r2SCAN run on ordered Sn0.25Si0.25Ge0.5 in Fmm2, #42, +3% (010) biaxial strain finished: V/N = 27.2 Å³ per atom
TASK run on AgInAt4 in I-4 finished: directional harmonic mean hole mass ⟨1/m_h*⟩⁻¹ = 0.859 m_e